Task: estimate the r2SCAN+SOC result for the Zr<sub>4</sub>TiZn (010) surface in Cmmm, orthorhombic (12.9-Å-thick slab).
Answer: work function 3.87 eV

Q: What does r2SCAN+D3(BJ) give for the YNbO<sub>4</sub> (010) surface in P2/c, monoclinic (5.4-Å-thick slab)?
A: The ionization energy is 7.33 eV.